| crystal | symmetry | case | theory | electronic dielectric constant supplied to AMSET |
|---|---|---|---|---|
| Sr2GeO4 | P21/c | - | perturbation theory (r2SCAN) | 3.2 |
| potassium copper zirconium sulfide (KCuZrS₃) | Cmcm | - | perturbation theory (r2SCAN) | 7.1 |
| 2H-silver gallium oxide | P6₃/mmc | - | perturbation theory (r2SCAN) | 5.6 |
| Zn₅TeSe₄ | I4̄m2 | - | perturbation theory (r2SCAN) | 6.7 |
| strontium tin oxide (SrSn₂O₃) | Pnma | - | perturbation theory (r2SCAN) | 6.0 |
| Mg₂Ge₃O₈ | C2/m | - | perturbation theory (r2SCAN) | 3.3 |
| Cu2BeSiTe4 | I-42m | - | perturbation theory (r2SCAN) | 10.7 |
| ScSbS₃ | P2₁/m | - | perturbation theory (r2SCAN) | 8.1 |
| tetragonal SiS2 | I-42d | - | perturbation theory (r2SCAN) | 4.8 |
| Ga2GeSe | I-42d | - | perturbation theory (r2SCAN) | 12.3 |
| BaSiP₂ | C2/c | temperature: 600, bands: hse06, carriers: holes, doping: 19 | perturbation theory (r2SCAN) | 8.3 |
| AgBe2GaTe4 | I-42m | - | perturbation theory (r2SCAN) | 8.3 |
| Hf₃GeO₈ | I4̄2m | - | perturbation theory (r2SCAN) | 4.5 |
| zinc-blende BeSe | F-43m | - | perturbation theory (r2SCAN) | 5.6 |
| bismuth indate | Pna2₁ | - | perturbation theory (r2SCAN) | 5.4 |
| Cu2HgSiTeS3 | Cm | - | perturbation theory (r2SCAN) | 9.6 |
| OsSbTe | P2₁/c | - | perturbation theory (r2SCAN) | 17.3 |
| As2S3 | Pnma | - | perturbation theory (r2SCAN) | 10.5 |
| barium magnesium oxide (BaMg₂O₃) | Immm | - | perturbation theory (r2SCAN) | 3.5 |
| CBTSe | Ama2 | - | perturbation theory (r2SCAN) | 8.7 |
| B₂AsP | I4̄2d | - | perturbation theory (r2SCAN) | 9.1 |
| lutetium silver selenide (LuAgSe₂) | P2₁2₁2₁ | - | perturbation theory (r2SCAN) | 7.7 |
| BaCu2Te2 | Pnma | - | perturbation theory (r2SCAN) | 10.3 |
| MgBeGe₂As₄ | I4̄ | temperature: 900, bands: hse06, carriers: electrons, doping: 19 | perturbation theory (r2SCAN) | 11.1 |